Calculated properties

DD-r2SCANH with spin-orbit coupling predicts that ullmannite-type IrSbSe has a bandgap difference (lowest direct − fundamental, DD-r2SCANH) of 0.17 eV. DD-r2SCANH with spin-orbit coupling predicts that LiAs (space group P21/c) has a bandgap difference (lowest direct − fundamental, DD-r2SCANH) of 0.29 eV. DD-r2SCANH with spin-orbit coupling gives alpha-GeSe a bandgap difference (lowest direct − fundamental, DD-r2SCANH) of 0.00 eV. DD-r2SCANH with spin-orbit coupling gives KBaPS4 (space group Pnma) a bandgap difference (lowest direct − fundamental, DD-r2SCANH) of 0.00 eV. DD-r2SCANH predicts that CaP2O6 (space group P21/c) has a bandgap difference (lowest direct − fundamental, DD-r2SCANH) of 0.02 eV. DD-r2SCANH with spin-orbit coupling predicts that Ba3SnP3 (space group P21/c) has a bandgap difference (lowest direct − fundamental, DD-r2SCANH) of 0.03 eV. DD-r2SCANH with spin-orbit coupling gives ZnAl2S4 (space group I-4) a bandgap difference (lowest direct − fundamental, DD-r2SCANH) of 0.03 eV. DD-r2SCANH with spin-orbit coupling gives BaNpO4(OH)·H2O (space group P-1) a bandgap difference (lowest direct − fundamental, DD-r2SCANH) of 0.00 eV. DD-r2SCANH with spin-orbit coupling predicts that Sc2Zr5O13 (space group R3) has a bandgap difference (lowest direct − fundamental, DD-r2SCANH) of 0.11 eV. DD-r2SCANH predicts that MgP2 (space group Pna21) has a bandgap difference (lowest direct − fundamental, DD-r2SCANH) of 0.26 eV. DD-r2SCANH with spin-orbit coupling predicts that wurtzite-stannite Cu2MgSnS4 has a bandgap difference (lowest direct − fundamental, DD-r2SCANH) of 0.00 eV. DD-r2SCANH with spin-orbit coupling predicts that CdSiN2 (space group Pmc21) has a bandgap difference (lowest direct − fundamental, DD-r2SCANH) of 0.00 eV. DD-r2SCANH with spin-orbit coupling gives Ba2Sn3S8 (space group C2/m) a bandgap difference (lowest direct − fundamental, DD-r2SCANH) of 0.21 eV. DD-r2SCANH predicts that shortite Na2Ca2(CO3)3 has a bandgap difference (lowest direct − fundamental, DD-r2SCANH) of 0.00 eV. DD-r2SCANH with spin-orbit coupling predicts that TlGaSe2 (space group I4/mcm) has a bandgap difference (lowest direct − fundamental, DD-r2SCANH) of 0.00 eV. DD-r2SCANH with spin-orbit coupling gives GeSiO4 (space group I-4) a bandgap difference (lowest direct − fundamental, DD-r2SCANH) of 0.09 eV.